DFT results

Q: What does r2SCAN+rVV10 give for Sr8InBi5 (I-4)?
A: The site moments (In) is 0.62 μB.